- BeGeN2 (I-42d, #122): HSE06 bulk modulus B 213 GPa
- Sc2IrCoGa4 (Amm2, #38), +2% (001) biaxial strain: BLYP calculated band gap 0.0 eV
- KBa2PtO6 (P4/mmm, #123): r2SCAN calculated density 6.481 g/cc, avg. NN distance r_NN 2.217 Å, unit-cell edge length a 4.245 Å, c-axis length 8.601 Å, ⟨d_NN⟩ (K site, 4-fold coordination) 2.122 Å
- ordered HfGe0.5Si0.5O4 (P2/m, #10): PBEsol orientationally averaged effective hole mass (harmonic average) 1.681 m0
- TaW2Ag (Fm-3m, #225): PBEsol softest optical mode frequency at q = 0 (negative if unstable) 93.80 1/cm
- PtCo4Pd (P3m1, #156), in the unit cell of FeCo4Pd: PBEsol+DMFT calculated band gap 0.0 eV
- Ti6SnBi2 (P-62m, #189): PET-OMat-S (machine-learned potential) G_VRH 24.71 GPa, VRH-averaged elastic modulus E 68.44 GPa, second-order elastic constant C11 134.2 GPa, second-order elastic constant C12 100.8 GPa, second-order elastic constant C13 82.66 GPa, second-order elastic constant C33 108.7 GPa
- Sc6In2N (Fm-3m, #225): PET-OMat-S (machine-learned potential) volume 21 Å³ per atom
- CO2 (Pbcn): LDA calculated min. direct gap 6.314 eV
- KTlO (C2/m, #12), uniaxially strained by -1.2% along [010]: WC calculated band gap 1.1 eV
- Co4CuAl3 (P4mm, #99): PET-OMat-S (machine-learned potential) softest optical mode frequency at q = 0 (negative if unstable) 111.2 1/cm
- ordered CdS0.25Se0.5Te0.25 (I-42m, #121): PET-MAD-S 1.6 (machine-learned potential) second-order elastic constant C44 21.35 GPa, Poisson's ratio (Voigt–Reuss–Hill average) 0.360, longitudinal sound velocity v_l (polycrystalline) 3.505 km/s, polycrystalline shear wave velocity 1.638 km/s, Debye temperature from elastic wave velocities 177.9 K
- TlF (Fm-3m, #225): r2SCAN CBM effective mass 0.29 m0
- BeHg2Se2Te (P3m1, #156): PBEsol bulk modulus B 53 GPa
- CdGa2S2Se2 (P1, #1), in the unit cell of MnGa2S2Se2: LC-ωPBE calculated band gap 7.8 eV [measured: unstrained CdGa2S2Se2 (phase not stated): band gap 2.67 eV (300 K, direct, absorption)]
- ordered LaP0.5As0.5 (P4/mmm, #123): PBEsol relative energy vs. R-3m ordering 5.570 meV per atom
- C4H4Cl2HgN2O (P2_1/c, #14), P = 4.5 GPa: rVV10 CBM effective mass 1.46 m0
- C6H6N2O2 (Pna2_1, #33), P = 2 GPa: rVV10 (remark: without LO-TO splitting) ω_max(Γ) 3344 1/cm
- TiNbAl6 (Cmme, #67), P = 6 GPa: r2SCAN unit-cell edge length a 5.333 Å, lattice parameter b 8.444 Å, c-axis length 10.66 Å, calculated density 4.186 g/cc, avg. NN distance r_NN 2.655 Å, d_min(Al–first shell) 2.641 Å
- SrPbCl6 (R-3, #148): r2SCAN formation enthalpy -1.5 eV per atom
- Mn2FeSi (I4/mmm): LDA D(E) averaged from about 0.2 eV below to about 0.2 eV above E_F 0.977 states/eV per atom, degree of spin polarisation around E_F 79.58 %, G_VRH 134.2 GPa, VRH-averaged elastic modulus E 345.5 GPa, second-order elastic constant C11 466.9 GPa, second-order elastic constant C12 142.9 GPa
- C3H6WN2O6 (P2_1/m, #11): HSE06 calculated band gap 4.9 eV
- C7H11NO4 (P2_1, #4): HSE06+D3(BJ) calculated band gap 6.4 eV
- Tl5CuO2Te (P4/mmm, #123): PBEsol volume 27 Å³ per atom